Simulation summary

When the (111) facet of W (tungsten) (Pm-3n, No. 223) is calculated with DFT (r2SCAN), the work function φ is 4.34 eV. Measurements on W (Im-3m) find a work function of 4.46 eV (single crystal, (111) face, field emission). We ran DFT (r2SCAN) on the (130) facet of CGaNb3 (Cmcm, No. 63) and found that its work function φ is 4.39 eV.